First-principles data

| formula | symmetry | system | theory | surface energy [J/m2] |
|---|---|---|---|---|
| (111)-oriented C15 YIr2 surface | Fd-3m | terminated by half a layer of Ir, with Y beneath | r²SCAN | 2.2 |
| (101)-oriented LaPd2Si2 surface | I4/mmm | terminated by half a layer of La, with Pd beneath | r²SCAN | 1.4 |
| (010)-oriented Sn2P2Se6 surface | P21/c | Se-terminated, with half a layer of Se and Sn beneath | r²SCAN+rVV10 | 0.3 |
| BaZnF4 | Cmc21 | (110) surface, ending in F over Zn | r²SCAN | 0.6 |